Simulation summary

PBE+D3(BJ) predicts that InGaS2 (space group P63mc) has an electron effective mass m* of 0.17 m_0.
r²SCAN predicts that LaTiTaNbO8 (space group #3) has a V/N of 12.7 Å³/atom.
LDA predicts that SbVSe4 (space group P-6m2) (-2% biaxial strain in the (0001) plane) has a density of states N(E) averaged over approximately EF ± 0.2 eV of 0.474 states/eV per atom, a degree of spin polarisation around EF of -24.96 % and a maximum local spin moment of 1.071 μB.
GW (G₀W₀@PBE) predicts that NaLaTi2O6 (space group I-42m) has a theoretical minimum vertical band gap of 3.481 eV.
AM05 gives LiInBr2 (space group P4/mmm) a theoretical minimum vertical band gap of 1.629 eV.
revPBE gives TaO2H (space group P4/mmm) (on the lattice of TaO2F) (remark: doubtful) a harmonic average of the effective mass of holes over crystal directions of 1.840 m_0.
PBEsol predicts that iron telluride (space group #63) (remark: not the ground state) has a net magnetization of 0.00 μ_B/atom.
PET-OMAD-S (machine-learned potential) gives Mg3Pb3S5Se (space group #156) a V/N of 21.9 Å³/atom.
MACE-MPA-0 (machine-learned potential) gives CuZnO2 (space group #123) a formation energy of -0.98 eV per atom.
LDA predicts that VSn2S6 (space group #164) (remark: doubtful: it includes the strain energy of another functional's geometry) has a formation energy of -0.60 eV per atom.
r²SCAN predicts that ordered Hf0.5Ti0.5O2 (space group #109) (at p = 15 GPa) has an electron effective mass m* of 1.84 m_0.
r²SCAN predicts that K2La2Si3O10 (space group #139) has a formation energy of -2.93 eV per atom.